Computed values

We ran DFT-r2SCAN on CuNd2KS4 (space group Cmcm, no. 63) and found that its electron Fröhlich parameter α_e is 1.93, its e⁻ polaron binding energy is 60 meV, its conduction-band polaron mass is 1.0 m0, its hole polaron coupling constant (Froehlich alpha) is 2.32, its binding energy of the hole polaron is 73 meV and its hole polaron effective mass is 1.7 m0.